First-principles data

one-shot HSE06 on r2SCAN+rVV10 orbitals and geometries gives a slab model of the tetragonal Hf0.5Zr0.5O2 (110) surface (P42/nmc, free-standing, 2 cation layers) (indexed on a 3.6 × 3.6 × 5.2 Å cell, Hf and Zr in alternate planes, in-plane lattice relaxed, with areas as cut, bare, held to its symmetry) (remark: not checked against measurements) a parent-crystal ΔE vs. bulk monoclinic (P21/c) of 125.9 meV per cation.

r2SCAN+SOC + Boltzmann transport with a constant mean free path predicts that LuPdIn (P-62m) (r2SCAN structure) (remark: the same calculation in r2SCAN missed its lab check; the mean Hall coefficient's sign depends on the scattering that is assumed; so anisotropic that a polycrystal's value can lie far from the mean) has an ordinary low-field Hall coefficient R_H for B ∥ a at 295 K (negative for electrons) of 0.503 ×10⁻¹⁰ m³/C, an ordinary weak-field Hall coefficient at 295 K with the field along the c axis (negative for electron-like carriers) of -4.08 ×10⁻¹⁰ m³/C and a low-field ordinary Hall constant at 295 K, averaged over field directions (positive if hole-like) of -1.02 ×10⁻¹⁰ m³/C.

r2SCAN+rVV10 + transition-state theory with a kT/h prefactor predicts that an S vacancy near the interface of amorphous HfO2 on monolayer WS2 (1.5 Å into the monolayer WS2 from interface 1, total charge 0, reaction: the S vacancy + H2 → 2 H on its cations) (remark: one path at one site in one model; not checked against measurements) has a log10 of the ZPE-corrected forward rate constant in s⁻¹ at 125 °C of 4.9, a log10 of the ZPE-corrected forward rate constant in s⁻¹ at 400 °C of 8.4, a log10 of the ZPE-corrected reverse rate constant in s⁻¹ at 125 °C of -0.7 and a log10 of the ZPE-corrected reverse rate constant in s⁻¹ at 400 °C of 5.1.

transition-state theory on r2SCAN+rVV10 predicts that MoF6 adsorbed on a full inhibitor layer of ethanol (bound by EtOH + OH* → C2H5O* + H2O; 5.4 per nm²) on amorphous Al2O3 film surface with an areal OH density of 7.2/nm² (1.11 nm² supercell, gas pressure 10 Pa) (remark: not checked against measurements; one patch of a glass that a learned potential made; the adsorbed precursor has a lower state, perhaps behind a barrier; the slab has a lower form; with estimated vibrations) has a log10 of the fractional coverage of physisorbed or chemisorbed intact molecules in equilibrium with the gas at 400 °C, not counting reactions of -9.2.

r2SCAN ΔSCF on r2SCAN+rVV10 geometries predicts that a C atom (bonded to 3 H and C; one of 4 alike) of intact adsorbed SiH3(NiPr2) on bare, unpassivated (100) TiN (adsorbed at a surface density of 0.86 × 10¹⁴ per cm²) (remark: its lab check passed, but had no case like this; the hole is probably overscreened in this small cell; a charge-transfer final state, so the main line may lie higher) has a C 1s core-electron binding energy (CEBE) from E_F on a scale anchored to one measured line of 286.26 eV.

harmonic transition-state theory on optB88-vdW//rev-vdW-DF2 gives scission of surface-bound Ir(CH2CHCH2)(CO)2 into surface-bound Ir(CO)2 and CH2CHCH2 on the Al/Ir termination of IrAl(110) (remark: the same calculation in rev-vdW-DF2 missed its lab check on barriers) a log10 k_fwd (s⁻¹) at 200 °C of 5.3, a log10 k_fwd (s⁻¹) at 300 °C of 6.8, a log10 k_fwd (s⁻¹) at 400 °C of 7.8 and a 300 °C reverse rate constant per site at unit coverages, log10(k/s⁻¹) of 4.6.

LC-ωPBE-D3(BJ)/SMD//B3LYP-D4 gives Si(CH3)(OH)2–OSiH3 + OH⁻(aq) (Si–O cleavage, low-k SiCOH cluster model) (3 extra explicit H2O, [etchant] = 1 M, associative pathway) (remark: this method missed its lab check; the change with temperature is unreliable) a log10 of the Eyring rate constant per bond (s⁻¹) at 80 °C and 1 M etchant of 2.4.

r2SCAN predicts that a Zn atom (bonded to 4 O; 3.84 Å from the defect) (the lower in shift of 2 such) at an O vacancy holding two H (charge +2; as one H on metal and a hydroxyl; the missing O was bonded to 4 Zn; nearest metals Zn at 2.1 Å, Zn at 2.2 Å, Zn at 2.3 Å, Zn at 2.8 Å and Zn at 3.7 Å) in a-Ga-Zn-O (cation ratio Ga:Zn = 1:5) (remark: not checked against measurements; a learned potential made the glass; without the cell's charged background, about 0.2 eV higher per unit of positive charge; with the core hole its sign may differ) has a ΔE_B(Zn 1s, initial state) with respect to the pristine-film Zn average of -0.33 eV and a ΔE_B(Zn 1s, initial state) with respect to the same site in the defect-free cell of 0.20 eV.

r2SCAN+rVV10 predicts that a rearranged configuration of a-SiO2 with free surface OH after HF adsorption at 5.5 molecules/nm² (1.45 nm² supercell) (remark: a rebuilt layer, which a real surface needn't reach; from a provisional projection; one patch of a glass that a learned potential made) has a back-bond strength as mean ICOHP before modification, Si–O bonds that stay intact at surface Si bonding to 1 added F of -8.66 eV and a final-state average ICOHP of the unbroken back bonds to O of surface Si atoms having 1 added F neighbors of -9.29 eV.

harmonic transition-state theory on RPBE//rev-vdW-DF2 gives the reaction Rh(acac)(cod)* → Rh(cyclo[CH2CH2CHCHCH2CHCHCH])(acac)* + H* on Rh(111) precovered with 10.2 H per nm² (1.57 nm² cell, acac: acetylacetonate, cod: 1,5-cyclooctadiene) (remark: any barrier to entering the layer is left out; may be too fast, as any rise to the separated fragments isn't counted) a log10 of the reactive uptake coefficient at 300 °C, excluding site blocking by the layer of -25.4.

r2SCAN+rVV10 predicts that MgCp2 adsorbed on hydroxylated monoclinic ZrO2(-111), with 4.5 bridging OH per nm² (0.75 intact molecules per nm²) (remark: not checked against measurements; partly dissociated, with a bond stretched by over 18%; a bond of the surface opens) has an energy of adsorption, negative when adsorption is favorable of -1.67 eV.

PBEsol predicts that rutile TiO2 codoped with 1 Zn_Ti and 2 F_O per 8 f.u. (lowest-energy configuration found, relaxed to zero stress, space group C2/m) (remark: not checked against measurements) has a theoretical energy gap of 2.16 eV.